Calculated properties

Crystal	Case	Method	Remark	Lower bound of log10 of the oxidized-TiN-to-SiO2 uptake-rate ratio at 150 °C	Upper limit of the base-10 logarithm of the uptake rate on oxidised TiN relative to SiO2 at 150 °C
TiN(111) having a complete layer of O at the next N positions with H on one O in three, as against amorphous SiO2 with 4.1 OH/nm²	initial uptake of HfCl4 after the inhibitor acetic acid (100 Pa; a full layer wherever it stays), at 10 Pa precursor	transition-state theory on optB88-vdW//r²SCAN+rVV10 (no better than guessing on published processes)	r2SCAN+rVV10 missed its lab check on sticking probabilities; first steps on ideal surfaces, not a film's selectivity; one patch of a glass that a learned potential made; the limits are for a further step that takes 1 s or no time; the slab has a lower form; this approach missed its lab check on selectivity; uptake on SiO2 may be too low; uptake on oxidised TiN is rough	0.0	2.3